Computed values

Crystal & System & Functional & Remark & log10 of the rate constant from the adsorbed state in s⁻¹ at 250 °C \\
\hline
amorphous SiO$_2$ surface with an OH density of 4.1 nm⁻² & reaction [C7H18NO2Si]* + Ru(tmm)(CO)3 → [C7H18NO2Si]Ru(tmm)(CO)2* + CO (Ru(tmm)(CO)3 = tricarbonyl(trimethylenemethane)ruthenium) at a full inhibitor layer of (3-aminopropyl)triethoxysilane (bound by APTES + H* → SiC7H18NO2* + C2H6O; 1.4 per nm²), less one molecule per cell,, 1.45 nm² surface unit cell, gas-phase pressure of 10 Pa & transition-state theory on ωB97M-V//r²SCAN+rVV10 & not checked against measurements; an unconfirmed saddle; one patch of a glass that a learned potential made; the slab has a lower form; with estimated vibrations & -9.6 \\